Simulation summary

GaNbTaO6 in P42nm (at 7.5 GPa) was studied in DFT (PBE), where its unit-cell parameter a equals 4.672 Å, its unit-cell edge length c equals 9.142 Å, its density equals 7.316 g/cc, its avg. NN distance rNN equals 1.973 Å and its mean Nb-site bond distance (CN = 6) equals 2.021 Å.
PdAuAgIn in F-43m, #216 (biaxially strained by +1.5% in the (111) plane) was studied in DFT (LDA), where its unit-cell parameter a equals 6.462 Å, its density equals 12.96 g/cc, its avg. NN distance rNN equals 2.743 Å, its minimum first-shell distance around Ag equals 2.746 Å, its longest Ag bond length in the first coordination shell equals 2.815 Å and its relative change in the (111) interplanar spacing equals -1.097 %.
Within DFT (PBEsol), SrSc2ZrO6 in P21/c is found to have a unit-cell parameter a of 10.22 Å, a lattice parameter b of 5.159 Å, a unit-cell edge length c of 5.555 Å, a density of 4.176 g/cc, an avg. NN distance rNN of 2.015 Å and a β (conventional cell) of 97.98 deg.
Within DFT (PBE), CrMnO₄ in Cmmm, #65 is found to have a unit-cell parameter a of 6.284 Å, a lattice parameter b of 6.291 Å, a unit-cell edge length c of 2.890 Å, a density of 4.968 g/cc, an avg. NN distance rNN of 1.897 Å and a minimum first-shell distance around O of 1.897 Å.
Within DFT (PBE), Cr₂Au₃TlPb₁₀ in C2, #5 is found to have a unit-cell parameter a of 12.35 Å, a lattice parameter b of 13.33 Å, a unit-cell edge length c of 5.756 Å and a β (conventional cell) of 111.8 deg.
CoPd in P-6m2, #187 was studied in DFT (PBEsol), where its unit-cell parameter a equals 2.653 Å, its unit-cell edge length c equals 4.186 Å, its density equals 10.76 g/cc, its avg. NN distance rNN equals 2.594 Å, its minimum first-shell distance around Pd equals 2.594 Å and its longest Pd bond length in the first coordination shell equals 2.653 Å.
Within PBE+D3(BJ), α-magnesium chloride in R-3m, #166 is found to have a unit-cell parameter a of 3.615 Å, a unit-cell edge length c of 17.53 Å, a density of 2.390 g/cc and an avg. NN distance rNN of 2.500 Å. When it is measured, a = 3.632, c = 17.795 Å and the density is 2.32 g/cm³ (rhombohedral).
Within DFT (PBE), Y₂RhZn in P4/mmm, #123 (biaxially strained by +1.5% in the (001) plane) is found to have a unit-cell parameter a of 3.558 Å, a unit-cell edge length c of 6.900 Å, a density of 6.577 g/cc, an avg. NN distance rNN of 3.029 Å, a minimum first-shell distance around Y of 3.007 Å and a longest Y bond length in the first coordination shell of 3.609 Å.
Au₂BiSbS₄ in Cc, #9 was studied in DFT (PBE), where its unit-cell parameter a equals 18.83 Å, its lattice parameter b equals 4.214 Å, its unit-cell edge length c equals 14.26 Å, its density equals 5.210 g/cc, its avg. NN distance rNN equals 2.395 Å and its β (conventional cell) equals 106.0 deg.
LaNdBi₂ in R-3m, #166 (biaxially strained by +3% in the (0001) plane) was studied in DFT (PBE), where its unit-cell parameter a equals 4.803 Å, its unit-cell edge length c equals 22.23 Å, its density equals 7.862 g/cc, its avg. NN distance rNN equals 3.329 Å, its minimum first-shell distance around La equals 3.347 Å and its longest La bond length in the first coordination shell equals 3.347 Å.
YGe₂SbTe₅ in P3m1, #156 was studied in rev-vdW-DF2, where its unit-cell parameter a equals 4.276 Å, its unit-cell edge length c equals 17.22 Å, its density equals 6.054 g/cc, its avg. NN distance rNN equals 2.979 Å, its minimum first-shell distance around Sb equals 2.988 Å and its longest Sb bond length in the first coordination shell equals 3.268 Å.
Within DFT (PBE), Zr₄CrGa₃ in I4/mcm, #140 is found to have a unit-cell parameter a of 10.67 Å and a unit-cell edge length c of 5.285 Å.